Within TASK, rubidium lithium gold hydride (Rb$_{2}$LiAuH$_{6}$) (I4/mmm) (ε = +1% along [100], all other strain components zero) (remark: doubtful) is found to have a directionally averaged hole effective mass (harmonic mean) of 1.108 m0.
Within Hartree-Fock, I$_{6}$In$_{2}$LaNa (R3) (-4.5% [0001] uniaxial strain, lateral dimensions fixed) is found to have a theoretical direct band gap of 8.716 eV.
IrTi$_{5}$ (C2/m) was studied in PET-MAD-S 1.6 (machine-learned potential), where its lowest Γ-point phonon frequency excluding acoustic modes (imaginary reported as negative) equals 80.39 cm-1.
Within rev-vdW-DF2, Ga2B2N3As (P3m1) is found to have a volume per atom of 12.8 A^3/atom.